Calculated properties

tin(II) tetraborate (Pmn21) by hybrid DFT (HSE06) -> volume 8.5 A^3/atom
β-copper diarsenate by DFT (r2SCAN) -> B0 85 GPa